Simulation summary

| formula | symmetry | case | theory | remark | result |
|---|---|---|---|---|---|
| Ca₂Pt₃PdAl₄ | P-4m2 | - | AM05 | - | mean density of states in a window of roughly ±0.4 eV centred on EF 0.481 states/eV per atom |
| Pt₃SeS₃Te₂ | P3m1 | - | HSE06+D3(BJ) | - | mean density of states in a window of roughly ±0.4 eV centred on EF 0.225 states/eV per atom |
| ZrTiCSe | P6₃mc | - | r2SCAN | - | mean density of states in a window of roughly ±0.4 eV centred on EF 0.282 states/eV per atom |
| SnPtSe₄ | P-3m1 | W substitutional on Sn, 1 out of 4 | rev-vdW-DF2 | - | mean density of states in a window of roughly ±0.4 eV centred on EF 0.336 states/eV per atom |
| LiMgPtSb | F-43m | - | HSE06 | - | mean density of states in a window of roughly ±0.4 eV centred on EF 0.100 states/eV per atom |
| Ni₁₂ZnSb₃ | P4/mmm | - | LDA | - | mean density of states in a window of roughly ±0.4 eV centred on EF 0.797 states/eV per atom |
| Co₃Ga₄ | C2/m | - | PBEsol | - | mean density of states in a window of roughly ±0.4 eV centred on EF 0.726 states/eV per atom |
| Ta₄Mo₃Ir | Pmmm | Hf substitutional on Ta (next to 4 Ir and 4 Mo), 25% Hf doping | r2SCAN | doubtful: the average over energy may be far from the value at the Fermi level itself, and can even change the other way | mean density of states in a window of roughly ±0.4 eV centred on EF 0.590 states/eV per atom |
| B2 RuAl | Pm-3m | Sb substitutional on Al, 25% Sb doping | v2-sregTM | - | mean density of states in a window of roughly ±0.4 eV centred on EF 0.459 states/eV per atom |
| InGe₆Te₈ | R-3 | - | LDA | - | mean density of states in a window of roughly ±0.4 eV centred on EF 0.371 states/eV per atom |
| Ca₂Nb₃O₈ | C2/m | neutral Nb vacancy (site 2 of 2), 26-site supercell | r2SCAN-L | doubtful: a missing or small moment may come from starting with too little spin, or none | mean density of states in a window of roughly ±0.4 eV centred on EF 0.105 states/eV per atom |
| Mn₂FeNiGe₂ | Amm2 | - | PBEsol | - | mean density of states in a window of roughly ±0.4 eV centred on EF 0.786 states/eV per atom; spin polarisation of the electronic states near the Fermi level -11.31 %; largest atomic spin magnetic moment 2.336 μB; energy relative to the composition-weighted average of MnFeGe and MnNiGe in their P63/mmc forms -1.119 meV/atom |
| Ca₂IrGaO₆ | C2/m | - | HSE06 | - | mean density of states in a window of roughly ±0.4 eV centred on EF 0.013 states/eV per atom; largest atomic spin magnetic moment 1.037 μB |
| HfTa₂Si₂ | P4/mbm | - | LDA | - | mean density of states in a window of roughly ±0.4 eV centred on EF 0.300 states/eV per atom |
| delta-Pd₂Al₃ | - | - | r2SCAN | - | mean density of states in a window of roughly ±0.4 eV centred on EF 0.220 states/eV per atom |
| W₄Ag | I4/m | - | LDA | - | mean density of states in a window of roughly ±0.4 eV centred on EF 0.800 states/eV per atom |
| MoNi7 | Fm-3m | Pb substituting for Mo, 1 in 4 | PBEsol | - | mean density of states in a window of roughly ±0.4 eV centred on EF 1.332 states/eV per atom; spin polarisation of the electronic states near the Fermi level -23.14 %; largest atomic spin magnetic moment 0.747 μB |
| SrCuGa6 | P4/mmm | neutral Ga vacancy (next to 5 Ga), 32-atom cell | optB88-vdW | - | mean density of states in a window of roughly ±0.4 eV centred on EF 0.300 states/eV per atom |
| Cr₃Fe₃GeAs₂ | P31m | Au substitutional on Fe, 1 out of 9 | HSE12s | doubtful: the cell isn't fully relaxed | mean density of states in a window of roughly ±0.4 eV centred on EF 0.236 states/eV per atom; spin polarisation of the electronic states near the Fermi level 56.65 %; net μ_spin per cell 61 μB; largest atomic spin magnetic moment 4.099 μB |
| Ca2Ru3CoB4 | P-4m2 | Cu substituting for Ru (site 3 of 3), 1 in 12 | r2SCAN | - | mean density of states in a window of roughly ±0.4 eV centred on EF 0.411 states/eV per atom |
| Ta₂Mo₂SSe₇ | Pm | I substitutional on Se (site 4 of 7), 1 out of 14 | HSE06+D3(BJ) | - | mean density of states in a window of roughly ±0.4 eV centred on EF 0.256 states/eV per atom |
| Mg₈Ga | I4/mmm | Sn substitutional on Ga, 1 out of 8 | PBEsol | - | mean density of states in a window of roughly ±0.4 eV centred on EF 0.391 states/eV per atom |
| AgSb₃ | R-3m | - | r2SCAN+SOC | - | mean density of states in a window of roughly ±0.4 eV centred on EF 0.468 states/eV per atom |
| HfZr2NbN4 | P4/mmm | Bi substituting for Zr, 1 in 8 | TM | - | mean density of states in a window of roughly ±0.4 eV centred on EF 0.350 states/eV per atom |
| WRh2Al | P4/mmm | neutral Rh-on-Al antisite, 32-atom cell | r2SCAN | - | mean density of states in a window of roughly ±0.4 eV centred on EF 0.473 states/eV per atom |
| Ti3MnFe2 | P4/mmm | Ni substituting for Mn, 1 in 4 | r2SCAN | - | mean density of states in a window of roughly ±0.4 eV centred on EF 0.408 states/eV per atom; spin polarisation of the electronic states near the Fermi level 0.91 %; net μ_spin per cell 0.110 μB; largest atomic spin magnetic moment 0.089 μB |
| Fe₃PtPdNi₃ | P4mm | Cu substitutional on Pd, 1 out of 4 | HISS | doubtful: the run may have ended in a false, metastable or unconverged electronic or spin state | mean density of states in a window of roughly ±0.4 eV centred on EF 0.256 states/eV per atom; spin polarisation of the electronic states near the Fermi level -42.57 %; net μ_spin per cell 51.86 μB; largest atomic spin magnetic moment 3.429 μB |
| LaCoAl | Pbcm | Pd substitutional on Co, 1 out of 8 | HSE06 | doubtful: it relaxed to a cell whose proportions differ from the given one's by over 8% | mean density of states in a window of roughly ±0.4 eV centred on EF 0.395 states/eV per atom |
| BaMg₄Pd | Pmma | neutral Ba vacancy, 24-site supercell | optB88-vdW | - | mean density of states in a window of roughly ±0.4 eV centred on EF 0.584 states/eV per atom |
| FeRhNi6 | P4/mmm | - | r2SCAN | - | mean density of states in a window of roughly ±0.4 eV centred on EF 0.971 states/eV per atom; spin polarisation of the electronic states near the Fermi level -68.02 %; largest atomic spin magnetic moment 3.205 μB |
| Sc₂Co₂Si | C2/m | neutral Co vacancy, 35-site supercell | N12 | - | mean density of states in a window of roughly ±0.4 eV centred on EF 0.975 states/eV per atom |
| Nb3Te4 | P63/m | - | rev-vdW-DF2 | - | mean density of states in a window of roughly ±0.4 eV centred on EF 0.474 states/eV per atom |